According to DFT (PBEsol), Mn₂Co₂₁B₆ [Fm3̄m, #225] has an enthalpy of formation of -0.2 eV/atom.